First-principles data

zinc oxide, complex formed by Li incorporated on the Zn sublattice and Li at an interstitial site, charge 0, Cs symmetry, atom: the defect's Li with the shorter distance to its nearest O, with 3 O, 1 Li and 4 Zn as neighbours by r²SCAN (remark: the structure may be metastable in r2SCAN) -> largest wavenumber from the one-atom partial Hessian (rest of the lattice frozen) 599 cm^-1, Einstein wavenumber along the intermediate principal axis (all other atoms fixed) 404 cm^-1, lowest vibrational wavenumber from the single-atom partial Hessian (all other atoms frozen) 347 cm^-1